## (111) surface of iridium with 25% of its fcc hollows occupied by oxygen in a 2×2 superstructure, surface Ir atom (bonded to 9 Ir, and to I of the adsorbate; 1.2 Å below the adsorbate-free surface's top heavy atom) beside intact adsorbed HI, adsorbed at a surface density of 0.98 × 10¹⁴ per cm²
PBEsol ΔSCF on r2SCAN+rVV10 geometries results
remark: its lab check passed, but had no case like this; at best metastable, as a reacted form is lower
Ir 4f7/2 core-level binding energy (CLBE, Fermi-level reference, aligned to one measured peak): 60.40 eV
Ir 4f7/2 binding energy shift relative to the substrate peak: -0.41 eV